Computed values

Crystal  Symmetry  Case  Functional  Remark  Result
wurtzite gallium nitride  P63mc  Ge–F complex (Ge_Ga–F_i), charge 0, Cs symmetry, local vibrational mode: the highest of 8 found about its light atoms, mostly of atoms other than the defect's F  r2SCAN  further local modes may be missing  harmonic vibrational wavenumber 809 cm-1
amorphous In-Ga-Zn-O (In:Ga:Zn = 4:1:1)  -  O atom (bonded to 4 In; 3.12 Å from the defect) at interstitial H (charge -1; as a hydroxyl; nearest metals Zn at 2.4 Å, In at 2.5 Å, Zn at 2.7 Å, In at 2.8 Å and In at 3.0 Å)  r2SCAN  such values missed their lab check; a learned potential made the glass; it may ionize in a larger cell; metals trap two of the electrons, and in HSE06 such forms are almost never as stable as charge +1; the sign means little, as η is near 1  ¹⁷O quadrupole coupling C_Q (eQV_zz/h) 1.86 MHz; ηQ 0.92
reaction C2H6* → 2 CH3* on Al/Cu-terminated θ-CuAl2(101)  -  -  harmonic transition-state theory on r2SCAN+rVV10//rev-vdW-DF2  the same calculation in rev-vdW-DF2 missed its lab check on barriers  log₁₀ of the forward rate constant kf (s⁻¹) at 200 °C -10.3; log₁₀ of the forward rate constant kf (s⁻¹) at 300 °C -6.3; log₁₀ of the forward rate constant kf (s⁻¹) at 400 °C -3.4; log10 of the reverse rate constant in s⁻¹ at 300 °C, per site at unit coverages -9.0; common logarithm of the reaction probability per molecule striking the surface from the gas at 300 °C -18.4
α-cristobalite SiO2(101) slab with single (Q3) silanols at a coverage of 4.9 nm⁻²  -  surface O atom (bonded to Si, and to Ta of the adsorbate; level with the adsorbate-free surface's top heavy atom) beside the adsorbed product of the step O-Ta(NMe2)4* + H → O-Ta(NMe2)3* + HNMe2 (earlier: Ta(NMe2)5 binds at O-H and loses NMe2 as HNMe2), θ = 0.61 nm⁻²  PBEsol ΔSCF on r2SCAN+rVV10 geometries  its lab check passed, but had no case like this; the product may have lower forms  O 1s core ionization energy (relative to the vacuum level of the surface with no adsorbate, calibrated using one experimental peak) 536.74 eV; XPS chemical shift of O 1s from the substrate component -1.20 eV
surface-hydroxylated anatase TiO2(001) (4.7 OH_t/nm²)  -  F atom (bonded to Cl, and to Ti of the surface) of intact adsorbed ClF3, θ = 0.78 nm⁻²  r2SCAN on r2SCAN+rVV10 geometries  the real surface's full reconstruction is left out; partly dissociated, with a bond stretched by over 18%  Bader effective charge of fluorine in the ground state -0.47 e
S at the coincidence interface of Mo(110) with N-terminated wurtzite AlN(000-1)  -  one solute atom per 0.84 nm², matched at 6:5 surface cells, rotated by 19.5°, AlN strained by 1.4% and -0.6%  RPBE  the same calculation in r2SCAN missed its lab check; an idealized interface, with no sites tried inside the AlN  Rice-Wang embrittlement energy per solute atom, signed negative for embrittlers and positive for cohesion enhancers, solute ending up on the Mo fracture surface -2.05 eV
Rh(100) slab, initially bare, with N surface coverage of 10.5 atoms per square nanometre  -  surface unit cell of 1.15 nm²  r2SCAN+rVV10  a rebuilt layer, which a real surface needn't reach; its electronic state is in doubt; r2SCAN+rVV10's magnetism here may be an artefact  number of back bonds broken in the simulation cell 8
Si2ON2  Cmc21  P on Si's site  HSE06  this charge state isn't settled  d_min(P–N), q = -3 1.74 Å; P displacement from the ideal lattice site, charge state -3 0.57 Å; d_min(P–N), q = -5 1.80 Å; P displacement from the ideal lattice site, charge state -5 2.39 Å